HSE06 hybrid DFT predicts that a neutral Ba interstitial in Li4Ba3Bi4 (space group C2/m) (33-atom cell) has a density of states within about 0.4 eV of the Fermi level of 0.075 states/eV per atom.

HSE06 hybrid DFT predicts that the BaAgSbSe3(010) surface (space group P2_1/m, No. 11) (10.6 Å thin film) has a calculated band gap of 1.51 eV.